Crystal, Space group, Functional, Remark, Formation energy referenced to the P4/mmm phases of CsAgC₂ and KAgC₂ [meV per atom]
Ag₃KCs₂C₆, "C2/m, monoclinic", PBEsol+SOC, doubtful: it includes the strain energy of another functional's geometry, 9.274